monoclinic Sn$_{4}$Cu$_{3}$Au (P2/m), (001)-plane biaxial strain: +1.5%, cell clamped out of plane | MACE-MPA-0 (machine-learned potential) | energy relative to the unstrained cell 4.248 meV/atom | mean in-plane stress, positive in tension 2.123 GPa
orthorhombic TaLaO$_{4}$ (Cmc2$_{1}$), under biaxial strain of +1.2% in the (001) plane | WC | energy relative to the unstrained cell 2.758 meV/atom | mean in-plane stress, positive in tension 2.751 GPa
orthorhombic BC$_{2}$N (P222$_{1}$), under biaxial strain of -1.6% in the (010) plane | PET-MAD-S 1.6 (machine-learned potential) | energy relative to the unstrained cell 8.791 meV/atom | mean in-plane stress, positive in tension -15.46 GPa
rhombohedral Zn$_{7}$S$_{4}$Se$_{3}$ (R3m), (0001)-plane biaxial strain: +1.5%, cell clamped out of plane | GGA-PBE | energy relative to the unstrained cell 4.429 meV/atom | mean in-plane stress, positive in tension 2.116 GPa